DFT results

formula & symmetry & method & density of states within about 0.2 eV of the Fermi energy [states/eV per atom] \\
\hline
CoAuC$_4$ & R-3m, no. 166 & DFT-PBEsol & 0.394 \\